SrSeO4 (I41/amd) by GW (G₀W₀@HSE06) => theoretical smallest direct gap 7.610 eV
rocksalt CaO, +1.6% isotropic strain within the (111) plane by r²SCAN+D3(BJ)-ATM => lowest optical phonon at the zone centre (negative if imaginary) 272.2 cm⁻¹, mean electronic relative permittivity 3.519, long-wavelength refractive index (mean over directions) 1.876, birefringence (extraordinary less ordinary index) -0.011 [experiment: unstrained CaO (Fm-3m): electronic permittivity 3.28 (square of refractive index, labelled sodium D line); unstrained CaO (lime, cubic, Fm-3m): refractive index 1.837 (at 589 nm)]
Sr3N2 (P-3m1) by r2SCAN => density 3.819 g/cm³, mean distance to the nearest neighbour 2.560 Å, lattice constant a 3.898 Å, lattice constant c 9.615 Å, mean distance from the Sr site to its first shell of neighbours 2.657 Å
CuInSiS4 (I-4), +1% isotropic strain within the (001) plane by r²SCAN+D4 => lowest optical phonon at the zone centre (negative if imaginary) 84.85 cm⁻¹, mean electronic relative permittivity 6.248, long-wavelength refractive index (mean over directions) 2.499
AlSeH (P1) by r²SCAN+D3(BJ) (remark: doubtful) => lattice constant c 10.59 Å
chalcopyrite CuGaTe2, uniaxially strained by -0.75% along [001] by r2SCAN => volume 27.3 Å³/atom
CuGeAsS (R3m) by PBEsol => density of states within about 0.2 eV of the Fermi level 0.087 states/eV per atom, shear modulus (Hill average) 35.92 GPa, Young's modulus (Hill average) 93.46 GPa, elastic constant C11 132.3 GPa, elastic constant C12 61.17 GPa, elastic constant C13 40.08 GPa
CsAgF5 (C2/m) by WC (remark: doubtful: it includes the strain energy of another functional's geometry) => formation energy -1.52 eV/atom
Co3RuPd4Si4 (I-42m) by r2SCAN => density 8.598 g/cm³, mean distance to the nearest neighbour 2.341 Å, lattice constant a 5.046 Å, lattice constant c 12.38 Å, mean distance from Co to its 8 nearest neighbours 2.425 Å, mean distance from Ru to its 8 nearest neighbours 2.447 Å
ZrTiTa10 (C2/m) by HSE06 => density of states within about 0.4 eV of the Fermi level 1.109 states/eV per atom, energy of mixing from TiTa5 and ZrTa5 in the Cmmm structure 5.244 meV/atom
BaSnPbO3 (Cc) by BEEF-vdW (remark: doubtful) => hole mass (harmonic mean over directions) 0.901 m_e
ordered Cd0.2Mg0.8S0.8Se0.2 (I-4m2) by HSE06 => theoretical band gap 3.60 eV